Simulation summary

We ran r2SCAN on hcp Nb (remark: doubtful) and found that its average Fermi velocity is 4.797 10⁵ m/s.